Computed values

Calculations on NbMo6 in R-3 with HSE06 yield a DOS near E_F (about ±0.2 eV) of 0.403 states/eV per atom.

With LDA, we obtain for the (11-20) surface of SrHfP2 in R3m (11.5 Å film) a DOS near E_F (about ±0.2 eV) of 0.135 states/eV per atom.